First-principles data

compound  theory  remark  thermodynamic threshold (T = 0 K) [eV]
gas-phase dissociative ionization e⁻ + SiH3(StBu) → SiH2(StBu) + H⁺ + 2 e⁻  CCSD(T)//ωB97X-D3(BJ)  not checked against measurements  17.39
gas-phase dissociative ionization e⁻ + GaCl(NMe3) → GaCl⁺ + NMe3 + 2 e⁻  r²SCAN-D4//ωB97X-D3(BJ)  not checked against measurements  10.44
gas-phase EI fragmentation pathway RuOCl + e⁻ → RuO + Cl⁺ + 2e⁻  CCSD(T)//ωB97X-D3(BJ)  not checked against measurements; some of this molecule's thresholds have a large triples correction; a ground state's spin is unsure  16.52
the gas-phase dissociative ionization e⁻ + TiCl(NMe2)2 → Ti(NMe2)2⁺ + Cl + 2 e⁻  ωB97M-V//ωB97X-D3(BJ)  not checked against measurements  10.85
the gas-phase dissociative ionization e⁻ + GeHEt3 → GeHEt2⁺ + C2H5 + 2 e⁻  ωB97M-V//ωB97X-D3(BJ)  not checked against measurements  9.73
gas-phase CO⁺ formation via e⁻ + Ir(CO)₂(NO) → Ir(CO)(NO) + CO⁺ + 2e⁻  ωB97M-V//ωB97X-D3(BJ)  not checked against measurements; unsure, as CCSD(T) disagrees  15.84
dissociative ionization of gaseous PdS by electron impact to form Pd⁺ + S + 2 e⁻  ωB97M-V//ωB97X-D3(BJ)  not checked against measurements; includes a large, rough spin-orbit shift  10.60
electron-impact dissociative attachment of RuI₂ gas forming RuI and I⁻  ωB97M-V//ωB97X-D3(BJ)  not checked against measurements  -0.46
gas-phase dissociative electron attachment e⁻ + GeCl2(NMe2) → GeCl(NMe2)⁻ + Cl  r²SCAN-D4//ωB97X-D3(BJ)  not checked against measurements  1.59
gas-phase dissociative ionization e⁻ + BMe(PH3) → BMe + PH3⁺ + 2 e⁻  B2GP-PLYP-D3(BJ)//ωB97X-D3(BJ)  not checked against measurements; a ground state's spin is unsure  9.93
gas-phase dissociative ionization e⁻ + SnCl2(NMe3) → SnCl(NMe3)⁺ + Cl + 2 e⁻  r²SCAN-D4//ωB97X-D3(BJ)  not checked against measurements  10.16
gas-phase ion-pair formation e⁻ + GeMe → Ge⁺ + CH3⁻ + e⁻  B2GP-PLYP-D3(BJ)//ωB97X-D3(BJ)  not checked against measurements  10.33